First-principles data

Crystal, Symmetry, Case, Theory, Remark, Result
SrSnO3, "R-3, No. 148", "In replacing Sn, 1 in 6", revTPSS, -, total magnetization of the cell 1 μ_B; maximum site-projected spin moment 0.140 μ_B
NbWMo2, Cmm2, "neutral Mo vacancy (8-fold site), 36-atom cell", PBE, -, electronic density of states near the Fermi level (within about 0.4 eV) 0.643 states/eV per atom
Sc3In3GaN7, "Cm, No. 8", -, PBEsol, -, unit cell dimension a 5.542 Å; length of lattice vector b 3.200 Å; unit cell dimension c 18.30 Å
L10 MnGa, P4/mmm, "(110) surface, 9.6 Å film", AM05, -, vacuum work function 4.37 eV
Al2CTe, "R3m, No. 160", "(11-20) surface, 11.0 Å film", HSE06@PBE, -, E_vac − E_VBM 5.06 eV
Cd8S4TeSe3, "P3m1, No. 156", -, Stillinger-Weber (force field), -, elastic stiffness c44 31.27 GPa; highest zone-center phonon frequency of the computed cell 359.0 cm-1; excess enthalpy over a mechanical mixture of P3m1 Cd2SSe and P3m1 Cd2STe 2.480 meV atom⁻¹; Poisson's ratio (Hill) 0.248; longitudinal wave velocity of the polycrystalline aggregate 4.329 km/s; vt (polycrystal) 2.505 km/s
Al, -, "film with its surfaces parallel to the (10-10) planes, about 7 Å thick, with Ag for the outermost Al", PBE, -, vacuum work function 4.27 eV
Hf2S, "P63/mmc, No. 194", "(10-10) surface, 8.7 Å film", PBEsol, -, electronic density of states near the Fermi level (within about 0.2 eV) 0.880 states/eV per atom
SiGe, Pm, "neutral Ge vacancy (site 1 of 8), 32-atom cell, Si-rich", PBE, doubtful, E_f 2.57 eV
Mg4Sb2O, "I4/mmm, No. 139", "(001) surface, 21.6 Å film", vdW-DF, doubtful: it includes the strain energy of another functional's geometry, E_surf 0.46 J m-2
R-Nb2O5, "C2/m, No. 12", "(100) surface, 12.9 Å film", PBEsol, doubtful: it includes the strain energy of another functional's geometry, E_surf 0.80 J m-2
MnZnS2, "P3m1, No. 156", "(11-20) surface, 3.8 Å film", SevenNet-l3i5 (machine-learned potential), not the ground state, E_surf 0.30 J m-2